crystal, symmetry, functional, surface formation energy [J/m^2]
Lu7Bi8ScO32(100) surface, I222, r2SCAN, 1.17